Simulation summary

When the (110) face of Ta3Ru2Al (space group P4/mmm) (8.4 Å thick film) is calculated with vdW-DF-C09, the average DOS within approximately ±0.2 eV of the Fermi level is 0.602 states/eV per atom.

We ran HSE on D022 MoNi3 and found that its average DOS within approximately ±0.2 eV of the Fermi level is 0.543 states/eV per atom and its avg. Fermi velocity v_F is 4.370 10⁵ m/s.

When the (100) face of V7Mo2 (space group C2/m) (17.9 Å thick film) is calculated with r2SCAN+D3(BJ)-ATM, the average DOS within approximately ±0.2 eV of the Fermi level is 1.237 states/eV per atom.

We ran GGA-PBEsol on Ti6Ta2Mo (space group P-3) and found that its average DOS within approximately ±0.2 eV of the Fermi level is 1.115 states/eV per atom.

When the (010) face of Zr3Zn4In2 (space group C2/m) (4.4 Å thick film) is calculated with GGA-PBEsol, the average DOS within approximately ±0.2 eV of the Fermi level is 1.011 states/eV per atom.

When the (110) face of Y2CuGa (space group P4/mmm) (12.1 Å thick film) is calculated with r2SCAN+SOC, the average DOS within approximately ±0.2 eV of the Fermi level is 0.693 states/eV per atom.

We ran HSE on the (11-20) face of HfAgZn (space group P-6m2) (6.8 Å thick film) and found that its average DOS within approximately ±0.2 eV of the Fermi level is 0.637 states/eV per atom.

We ran BLYP on the (100) face of FeIr2Ni8 (space group C2/m) (12.3 Å thick film) and found that its average DOS within approximately ±0.2 eV of the Fermi level is 1.259 states/eV per atom, its spin polarization near the Fermi level is -36.05 % and its highest spin moment of any atom is 2.797 Bohr magnetons.